Within r2SCAN meta-GGA, Ir2FeInO7 [No. 74] (remark: not the ground state; doubtful) is found to have a density of states within about 0.4 eV of the Fermi energy of 0.401 states/eV per atom, a spin polarization ratio near the Fermi energy of 40.16 %, a max. atomic spin moment m_s of 3.938 μB and a mixing enthalpy with respect to Fd-3m In2Ir2O7 and Fd-3m Fe2Ir2O7 of -10.83 meV/atom.

the (101) Co4RuSi5 surface [No. 123] (t_film = 11.1 Å) was studied in r2SCAN meta-GGA (remark: doubtful), where its vacuum work function equals 4.75 eV.

Ti3Se [No. 82] was studied in r2SCAN meta-GGA, where its length of lattice vector a equals 10.17 Å, its c-axis length equals 5.024 Å, its ρ equals 5.692 g/cm^3, its avg. NN distance r_NN equals 2.569 Å and its shortest interatomic distance d_min equals 2.556 Å.

the (100) Sn2GeSiO8 surface [No. 44] (t_film = 9.7 Å) was studied in HSEsol, where its electron affinity equals 5.36 eV.

Within HSE06 hybrid DFT, an iodine atom occupying a tellurium lattice site (I_{Te}) in Sn4Sb3Te [No. 65] (on 1 of 4 sublattice sites) is found to have a density of states within about 0.4 eV of the Fermi energy of 0.409 states/eV per atom.

the (100) TaTi2Si2 surface [No. 127] (t_film = 10.0 Å) was studied in r2SCAN meta-GGA, where its vacuum work function equals 4.13 eV.

Within HSE06 hybrid DFT, the (010) CoHfSi3 surface [No. 65] (t_film = 10.2 Å) is found to have a vacuum work function of 5.23 eV.

Within HSE06 hybrid DFT, the (010) surface of MgCdSSe [Pmc21] (21.5 Å film) is found to have an electron affinity of 4.02 eV.

the (110) V2Ti2HfN5 surface [No. 139] (t_film = 8.5 Å) was studied in HISS (remark: doubtful), where its vacuum work function equals 2.87 eV.

the (11-20) AlNiPdHf surface [No. 187] (t_film = 8.3 Å) was studied in HSE06 hybrid DFT, where its density of states within about 0.2 eV of the Fermi energy equals 0.394 states/eV per atom.

Within r2SCAN meta-GGA, a neutral In-on-Cu antisite in CuInCl4 [I-4] (30-atom cell) is found to have an average outward movement of the atoms coordinating the defect site of 0.638 Å and a maximum change in position of a host atom of 0.656 Å.

Within HSEsol, a germanium atom occupying a silicon lattice site (Ge_{Si}) in Rh6LaSi3Sb [No. 187] (on 1 of 9 sublattice sites) is found to have a density of states within about 0.4 eV of the Fermi energy of 0.283 states/eV per atom.

The (100) surface of Ca6AuAg [I4/mmm] (5.2 Å film) was studied in DFT (PBEsol), where its specific surface energy equals 0.56 J/m².

the (110) FeMnTa2 surface [No. 225] (t_film = 4.3 Å) was studied in mBEEF, where its density of states within about 0.2 eV of the Fermi energy equals 0.871 states/eV per atom, its spin polarization ratio near the Fermi energy equals -27.16 % and its max. atomic spin moment m_s equals 2.829 μB.

CrIr [P4/mmm] was studied in r2SCAN meta-GGA, where its average Fermi velocity equals 4.611 10⁵ m/s.

SnCa6SiNF [No. 216] was studied in PET-MAD-S 1.6 (machine-learned potential), where its shear modulus (VRH average) equals 40.78 GPa, its isotropic Young's modulus in the Voigt–Reuss–Hill (VRH) scheme equals 96.06 GPa, its highest Gamma-point phonon wavenumber of the calculated cell equals 450.9 cm⁻¹, its Poisson's ratio from the Hill-averaged bulk and shear moduli equals 0.178, its longitudinal sound velocity v_l (polycrystalline) equals 5.803 km/s and its S-wave velocity of the polycrystalline material equals 3.633 km/s.